Q: What does CAM-B3LYP give for ordered Ge₀.₆Si₀.₄ (R3̄m) (+3% (0001) biaxial strain)?
A: The volume is 22.7 Å³ per atom.

Q: What does GGA-PBEsol give for TaAgPtNi (I4̄m2)?
A: The resistivity times mean free path, ρλ (mean over directions) is 12.59 10⁻¹⁶ Ω m², the resistivity times mean free path, ρλ (in the basal plane) is 9.302 10⁻¹⁶ Ω m², the resistivity times mean free path, ρλ (along c) is 42.90 10⁻¹⁶ Ω m² and the Poisson's ratio (Hill average) is 0.359.

Q: What does PBEsol+D3(BJ) give for CsO₄I (F4̄3m)?
A: The formation energy is -0.69 eV per atom.

Task: estimate the HSE result for ordered Mg₀.₅Zn₀.₅O (P6̄m2).
Answer: calculated band gap 2.95 eV
In experiments on Mg0.5Zn0.5O (alloy), the band gap is 4.5 eV (film, metastable solid solution).